orthorhombic Ta2NbCN2(010) surface (Amm2), 13.8 Å slab / GGA-PBE / work function: 4.5 eV